Sr₄O₃F₂(010) slab (C2/m), t_film = 7.2 Å by HSE06 hybrid DFT -> ionization energy 4.23 eV
Sr₂Ti₂As₂OF₂(100) slab (I4/mmm), t_film = 8.0 Å by DFT (PBEsol) -> ionization energy 2.85 eV
BaZn2Sb2 (Pnma), (010) surface, 9.0 Å film by EV93 -> ionization energy 3.36 eV
YBiO2I2, Br substituting for I (next to 1 Bi, 4 I, 4 O and 4 Y) in a sheet, 1 in 8 by r2SCAN meta-GGA (remark: doubtful) -> ionization energy 6.49 eV
La4N2O3 (C2/m), (010) surface, 7.3 Å film by r2SCAN meta-GGA -> ionization energy 3.10 eV
MgSn₄ZnO₆, freestanding sheet by HSE03 (remark: doubtful) -> ionization energy 5.47 eV
Al₅NP₃As(010) slab (Imm2), t_film = 7.5 Å by DFT (PBEsol) -> ionization energy 5.18 eV
Ba₄PI₅(100) slab (C2/m), t_film = 10.1 Å by DFT (PBEsol) -> ionization energy 4.69 eV
CuSnSbSe₃(010) slab (P2₁/m), t_film = 6.0 Å by DFT (PBEsol) -> ionization energy 4.90 eV
IrAsTe(001) slab (P2₁3), t_film = 6.2 Å by r2SCAN meta-GGA -> ionization energy 5.03 eV
HfSn₂S₆ (P-31m), freestanding sheet, 2-layer-thick film by r2SCAN+D3(BJ) -> ionization energy 7.15 eV
CsYbI₃(001) slab (Pnma), t_film = 16.6 Å by r2SCAN meta-GGA -> ionization energy 3.59 eV
Tl2ReCl6 (Fm-3m), (111) surface, 11.2 Å film by HISS (remark: not the ground state) -> ionization energy 7.45 eV
InGaSSe(100) slab (Pmn2₁), t_film = 3.9 Å by DFT-LDA -> ionization energy 5.62 eV
Rb₄HfTe₄(110) slab (I-42m), t_film = 20.9 Å by HSE06 hybrid DFT -> ionization energy 4.63 eV
Tl₂ZrBr₆(110) slab (C2/m), t_film = 11.9 Å by DFT-LDA (remark: doubtful: the cells may differ in a second way, such as a distortion that only some of them made, so their differences needn't come from the stated change) -> ionization energy 6.67 eV
CuTa₂O₆(100) slab (P-1), t_film = 3.6 Å by r2SCAN meta-GGA (remark: not the ground state) -> ionization energy 6.28 eV
Rb2CdF4 (I4/mmm), (001) surface, 6.9 Å film by r2SCAN+rVV10 -> ionization energy 5.92 eV
Ga₄AlN₃P₂(100) slab (C2), t_film = 7.7 Å by PBEsol+D3 (remark: doubtful: the cells may differ in a second way, such as a distortion that only some of them made, so their differences needn't come from the stated change) -> ionization energy 5.45 eV
Cd₂HgTe₃(010) slab (Imm2), t_film = 20.7 Å by r2SCAN meta-GGA -> ionization energy 5.26 eV
K₂Pb₂Ge₂O₇(10-10) slab (P-3), t_film = 10.0 Å by r2SCAN meta-GGA -> ionization energy 4.95 eV
BaNiGe (Cmce), (001) surface, 3.9 Å film by optPBE-vdW -> ionization energy 4.32 eV
Ga₄AlPSb₄(100) slab (Imm2), t_film = 6.4 Å by HSE06 hybrid DFT -> ionization energy 4.94 eV
Sr₂Nb₂O₇(110) slab (C2/m), t_film = 5.6 Å by HSE06 hybrid DFT -> ionization energy 7.48 eV
Ag₂AlBSe₄(100) slab (I-4), t_film = 8.6 Å by HSE06 hybrid DFT -> ionization energy 6.04 eV
Li₂BaCaP₂(11-20) slab (P-3m1), t_film = 8.8 Å by sX-LDA -> ionization energy 3.53 eV
LiTbSe₂(11-20) slab (R-3m), t_film = 4.0 Å by r2SCAN meta-GGA -> ionization energy 5.19 eV
LiH2N (C2/c), sheet, 1 layer by rVV10 -> ionization energy 4.52 eV
VOF (P41212), (001) surface, 12.1 Å film by r2SCAN+D3(BJ) -> ionization energy 3.90 eV
rhombohedral BaCeO₃(11-20) slab, t_film = 6.2 Å by DFT (PBEsol) -> ionization energy 4.98 eV
SiS₂, (010)-oriented film, t ≈ 12 Å, outermost S atoms replaced with Te by TASK -> ionization energy 6.05 eV
NaTlO₂(101) slab (I4₁/amd), t_film = 4.3 Å by OFR2 -> ionization energy 4.52 eV